Calculated properties

Crystal; Symmetry; Case; Method; Remark; Common logarithm of the equilibrium Br-to-host atom ratio in solid solution at 100 °C; Common logarithm of the equilibrium Br-to-host atom ratio in solid solution at 400 °C; Common logarithm of the equilibrium Br-to-host atom ratio in solid solution at 800 °C
cubic Ta (tantalum); Im-3m, cubic; bound vacancy–bromine pair, vacancies in equilibrium, under 1 bar each of HBr and H2, if no compound forms; RPBE on rescaled r2SCAN geometries; not checked against measurements; -42.4; -25.0; -16.8
cubic Pt (platinum); Fm-3m, cubic; Br interstitial (Br_i), under 1 bar each of HBr and H2, if no compound forms; DFT-r2SCAN; "not checked against measurements; run without spin, though r2SCAN would give the crystal moments; the small cell strains the interstitial, raising its energy"; -104.2; -60.2; -39.7
tetragonal TiAlN2; I41/amd, tetragonal; Br interstitial (Br_i), Br takes a site of N and pushes that atom out, under 1 bar of Br2, if no compound forms; r2SCAN+rVV10 on rescaled r2SCAN geometries; "not checked against measurements; the small cell strains the interstitial, raising its energy"; -139.2; -79.4; -51.6
orthorhombic MoN (molybdenum mononitride); Pnma, orthorhombic; Br interstitial (Br_i), Br takes a site of N and pushes that atom out, under 1 bar each of HBr and H2, if no compound forms; PBEsol on rescaled r2SCAN geometries; "not checked against measurements; the defect's cell may have distorted, which slightly raises its energy; the small cell strains the interstitial, raising its energy"; -120.5; -69.3; -45.5
cubic Co (cobalt); Fm-3m, cubic; Br interstitial (Br_i), ferromagnetic, under 1 bar each of HBr and H2, if no compound forms; r2SCAN on rescaled RPBE geometries; "not checked against measurements; the small cell strains the interstitial, raising its energy; this functional tends to overestimate metals' moments"; -107.8; -61.8; -40.3